DFT results

formula, symmetry, functional, energy of formation [eV per atom]
Pb4Pd2YbEu, Amm2, r2SCAN meta-GGA, -0.57